Formula	System	Functional	Summed spin population Σρ(Ni) [electrons]	Summed spin population Σρ(O) [electrons]	Summed spin population Σρ(Zn) [electrons]
wurtzite OZn	Ni substitutional on Zn, charge +1, spin 3/2, about C3v symmetry	hybrid DFT (HSE06)	2.12	0.84	0.04